{"formula": "TlCuZrSe2S", "sg": "Cmcm", "xc": "r2SCAN", "mean electron mass [electron masses]": 0.63}
{"formula": "Pd2Ag5Au5", "sg": "C2/m, monoclinic", "xc": "r2SCAN", "energy of formation [eV per atom]": -0.10}
{"formula": "MgTiNiPt", "sg": "F-43m", "xc": "r2SCAN", "interband ε2 (0.5 eV)": 159, "interband ε2 (0.75 eV)": 97, "interband ε2 (1 eV)": 35, "interband ε2 (1.25 eV)": 23, "interband ε2 (1.5 eV)": 21, "interband ε2 (2 eV)": 19}
{"formula": "MnCo3Sb12", "sg": "R-3", "xc": "HSE06", "calculated gap of one spin [eV]": 0.62}